First-principles data

When Pt₂GaSi in #123 is calculated with WC (remark: doubtful: it includes the strain energy of another functional's geometry), the E_f is -0.4 eV/atom.

We ran GGA-PBEsol on SrMg₃O₄ in #221 and found that its E_f is -2.4 eV/atom.

We ran GGA-PBEsol on HfTa₂TiN₂ in #6 and found that its E_f is -1.2 eV/atom.

We ran LAK on In₃AlN₃P in #156 (remark: doubtful: it includes the strain energy of another functional's geometry) and found that its E_f is -0.4 eV/atom.

We ran WC on Pb₂Sn₂SSe₃ in #25 and found that its E_f is -0.6 eV/atom.

When NaInP₂Se₃S₃ in #1 is calculated with DFT-LDA (remark: doubtful: it includes the strain energy of another functional's geometry), the E_f is -0.5 eV/atom.

We ran r²SCAN on Sr4TeSI2 in P2/m and found that its E_f is -1.8 eV/atom.

We ran GGA-PBEsol on In3GaNP2As in Pm and found that its E_f is -0.1 eV/atom.

When KRb₂Cu₃P₂ in #166 is calculated with PET-OMAD-S (machine-learned potential), the E_f is -0.3 eV/atom.

We ran HSE on CaNa₂SiSTe₃ in #8 and found that its E_f is -1.0 eV/atom.

We ran HSE on Sc₂B₃C in #44 and found that its E_f is -0.8 eV/atom.

We ran DFT-LDA on BaSr₈As₆ in #148 (remark: doubtful: it includes the strain energy of another functional's geometry) and found that its E_f is -1.1 eV/atom.

When Li₂TlAlSe₂S₂ in #5 is calculated with r²SCAN, the E_f is -1.1 eV/atom.

When InGa₃Sb₂As₂ in #38 is calculated with HSE, the E_f is -0.3 eV/atom.

We ran r²SCAN on NiSe (nickel selenide) in #225 and found that its E_f is -0.2 eV/atom. Experimentally, NiSe (phase not stated) has a formation enthalpy of -14.1 kcal/mol (298 K).

When Zr₄SnGe in #74 is calculated with r2SCAN+D3(BJ)-ATM+SOC, the E_f is -0.6 eV/atom.

We ran GGA-PBEsol on CaAuAs in #189 and found that its E_f is -0.8 eV/atom.

When YHfAu4 in P4/mmm is calculated with WC, the E_f is -0.7 eV/atom.

When MoInZn₂ in #123 is calculated with HSE (remark: doubtful: it includes the strain energy of another functional's geometry), the E_f is 0.2 eV/atom.

When Ta₂NbAsP₂ in #9 is calculated with PET-MAD-S 1.6 (machine-learned potential), the E_f is -0.9 eV/atom.

When Ca₂MgSe₃ in #164 is calculated with r²SCAN, the E_f is -2.0 eV/atom.

We ran GGA-PBEsol on NaLi₃Cl₃Br in #221 and found that its E_f is -1.8 eV/atom.

We ran GGA-PBEsol on LaTiN₂ in #166 and found that its E_f is -1.5 eV/atom.

We ran mBEEF on Mg₂Pb₄TeSSe₄ in #12 and found that its E_f is -0.7 eV/atom.

We ran r²SCAN on Ba3O2Te in P-3m1 and found that its E_f is -2.4 eV/atom.

We ran GGA-PBEsol on K₂CaSnO₄ in #10 and found that its E_f is -2.0 eV/atom.

When Zn₃HgSe₄ in #8 is calculated with PET-OMat-S+D3(BJ) (machine-learned potential), the E_f is -0.5 eV/atom.

We ran RPA@r2SCAN on RuRh₂Zn in #65 (remark: doubtful: it includes the strain energy of another functional's geometry) and found that its E_f is -0.1 eV/atom.

When Mg₃CdS₃Se in #8 is calculated with r²SCAN, the E_f is -1.4 eV/atom.

We ran GGA-PBEsol on LaYNb₂O₈ in #82 and found that its E_f is -3.3 eV/atom.

When BeInAlSe₂S₂ in #5 is calculated with r2SCAN+rVV10, the E_f is -1.0 eV/atom.

We ran r2SCAN+SOC on Hf₂Nb₂Zn in #139 and found that its E_f is -0.1 eV/atom.